Task: estimate the r2SCAN+rVV10 result for Sb1 Te3 Ti3 (space group P6_3/m, no. 176).
Answer: shear modulus G 29.7 GPa, Young's modulus (Y) 73.4 GPa, ν 0.24, mass per unit volume 5.78 g cm⁻³, bulk modulus under hydrostatic loading 46.1 GPa and A^U 0.63

Q: What does r2SCAN give for HfZr5N4 (space group C2/m)?
A: The shear modulus G is 95.5 GPa, the Young's modulus (Y) is 246 GPa, the ν is 0.29, the mass per unit volume is 7.93 g cm⁻³, the bulk modulus under hydrostatic loading is 191 GPa and the A^U is 0.53.

Task: estimate the r2SCAN result for Cu6 Ga5 Y3 (space group Immm, no. 71).
Answer: shear modulus G 43.6 GPa, Young's modulus (Y) 115 GPa, ν 0.32, mass per unit volume 7.18 g cm⁻³, bulk modulus under hydrostatic loading 103 GPa and A^U 1.2

Task: estimate the r2SCAN result for O8 Ti3 Zn2 (space group P6_3mc, no. 186).
Answer: shear modulus G 56.3 GPa, Young's modulus (Y) 151 GPa, ν 0.35, mass per unit volume 4.72 g cm⁻³, bulk modulus under hydrostatic loading 156 GPa and A^U 3.1
In the lab, ZnTi1.5O4 (alloy, spinel, Fd-3m) shows a density of 4.52 g/cm³ (X-ray density).

Task: estimate the r2SCAN result for La1 Ni1 Si3 (space group I4mm, no. 107).
Answer: shear modulus G 72.9 GPa, Young's modulus (Y) 180 GPa, ν 0.24, mass per unit volume 5.52 g cm⁻³, bulk modulus under hydrostatic loading 115 GPa and A^U 0.11

Q: What does r2SCAN give for P1 Sn2 (space group Cmcm, no. 63)?
A: The shear modulus G is 32.5 GPa, the Young's modulus (Y) is 82.1 GPa, the ν is 0.26, the mass per unit volume is 6.13 g cm⁻³, the bulk modulus under hydrostatic loading is 57.1 GPa and the A^U is 1.2.

Q: What does r2SCAN give for Ca2 Co4 Ge3 P1 (space group P4mm, no. 99)?
A: The shear modulus G is 70.7 GPa, the Young's modulus (Y) is 172 GPa, the ν is 0.22, the mass per unit volume is 6.05 g cm⁻³, the bulk modulus under hydrostatic loading is 100 GPa and the A^U is 0.24.

Q: What does r2SCAN give for Al3 Pt4 Sc1 Sr2 (space group P-4m2, no. 115)?
A: The shear modulus G is 26.5 GPa, the Young's modulus (Y) is 72.8 GPa, the ν is 0.37, the mass per unit volume is 8.75 g cm⁻³, the bulk modulus under hydrostatic loading is 96.4 GPa and the A^U is 0.62.

Task: estimate the r2SCAN result for Ca2 In1 Pd4 Sn3 (space group P-4m2, no. 115).
Answer: shear modulus G 15.9 GPa, Young's modulus (Y) 44.8 GPa, ν 0.41, mass per unit volume 7.30 g cm⁻³, bulk modulus under hydrostatic loading 81.7 GPa and A^U 0.40

Q: What does r2SCAN give for O6 Rh1 Sr1 Te1 (space group P312, no. 149)?
A: The shear modulus G is 46.7 GPa, the Young's modulus (Y) is 122 GPa, the ν is 0.31, the mass per unit volume is 5.42 g cm⁻³, the bulk modulus under hydrostatic loading is 95.1 GPa and the A^U is 0.91.

Q: What does r2SCAN give for β-GaO(OH) (space group Pmn21)?
A: The shear modulus G is 101 GPa, the Young's modulus (Y) is 249 GPa, the ν is 0.23, the mass per unit volume is 5.41 g cm⁻³, the bulk modulus under hydrostatic loading is 150 GPa and the A^U is 0.22.
When GaO(OH) (orthorhombic, Pnma) is measured, the density is 5.2 g/cm³.

Q: What does r2SCAN give for As1 Bi1 Hf1 Zr1 (space group P-6m2, no. 187)?
A: The shear modulus G is 60.0 GPa, the Young's modulus (Y) is 152 GPa, the ν is 0.27, the mass per unit volume is 10.1 g cm⁻³, the bulk modulus under hydrostatic loading is 109 GPa and the A^U is 0.95.

Task: estimate the r2SCAN result for Ba1 In1 O3 (space group Pm-3m, no. 221).
Answer: shear modulus G 46.0 GPa, Young's modulus (Y) 122 GPa, ν 0.33, mass per unit volume 6.58 g cm⁻³, bulk modulus under hydrostatic loading 118 GPa and A^U 0.97

Task: estimate the r2SCAN result for Cu2 Ga2 Mg1 Sc1 (space group P-3m1, no. 164).
Answer: shear modulus G 51.1 GPa, Young's modulus (Y) 128 GPa, ν 0.25, mass per unit volume 5.81 g cm⁻³, bulk modulus under hydrostatic loading 81.1 GPa and A^U 0.55

Task: estimate the r2SCAN+rVV10 result for Bi1 Sc3 Te2 (space group I4/mmm, no. 139).
Answer: shear modulus G 36.9 GPa, Young's modulus (Y) 93.7 GPa, ν 0.27, mass per unit volume 6.45 g cm⁻³, bulk modulus under hydrostatic loading 67.9 GPa and A^U 1.8

Task: estimate the r2SCAN result for B2 Nb1 Ru5 Y2 (space group P4/mbm, no. 127).
Answer: shear modulus G 103 GPa, Young's modulus (Y) 267 GPa, ν 0.29, mass per unit volume 9.18 g cm⁻³, bulk modulus under hydrostatic loading 213 GPa and A^U 0.11

Q: What does r2SCAN give for RbIn5S8 (space group C2/m)?
A: The shear modulus G is 16.5 GPa, the Young's modulus (Y) is 44.0 GPa, the ν is 0.33, the mass per unit volume is 4.50 g cm⁻³, the bulk modulus under hydrostatic loading is 43.1 GPa and the A^U is 2.3.

Q: What does r2SCAN+rVV10 give for Br10 O1 Ta2 Te4 (space group P-1, no. 2)?
A: The shear modulus G is 7.4 GPa, the Young's modulus (Y) is 19.4 GPa, the ν is 0.32, the mass per unit volume is 5.30 g cm⁻³, the bulk modulus under hydrostatic loading is 16.2 GPa and the A^U is 2.3.

Task: estimate the r2SCAN result for NiPdPtGa (space group Pmmm).
Answer: shear modulus G 77.6 GPa, Young's modulus (Y) 206 GPa, ν 0.33, mass per unit volume 13.1 g cm⁻³, bulk modulus under hydrostatic loading 201 GPa and A^U 0.61

Q: What does r2SCAN give for Mg1 S12 Ti6 (space group C2/m, no. 12)?
A: The shear modulus G is 31.8 GPa, the Young's modulus (Y) is 78.0 GPa, the ν is 0.22, the mass per unit volume is 3.11 g cm⁻³, the bulk modulus under hydrostatic loading is 40.4 GPa and the A^U is 2.3.

Task: estimate the r2SCAN result for C1 Co3 Mo3 (space group Fd-3m, no. 227).
Answer: shear modulus G 102 GPa, Young's modulus (Y) 269 GPa, ν 0.32, mass per unit volume 9.38 g cm⁻³, bulk modulus under hydrostatic loading 246 GPa and A^U 0.14

Task: estimate the r2SCAN result for Mo1 S3 Ti1 (space group P2_1/m, no. 11).
Answer: shear modulus G 63.5 GPa, Young's modulus (Y) 156 GPa, ν 0.23, mass per unit volume 4.70 g cm⁻³, bulk modulus under hydrostatic loading 92.8 GPa and A^U 0.39

Task: estimate the r2SCAN result for TiRu3Al2 (space group P4/mmm).
Answer: shear modulus G 112 GPa, Young's modulus (Y) 289 GPa, ν 0.29, mass per unit volume 8.20 g cm⁻³, bulk modulus under hydrostatic loading 224 GPa and A^U 0.05

Task: estimate the r2SCAN result for C3 S1 Se4 Y8 (space group R-3m, no. 166).
Answer: shear modulus G 69.4 GPa, Young's modulus (Y) 169 GPa, ν 0.22, mass per unit volume 5.47 g cm⁻³, bulk modulus under hydrostatic loading 98.9 GPa and A^U 0.24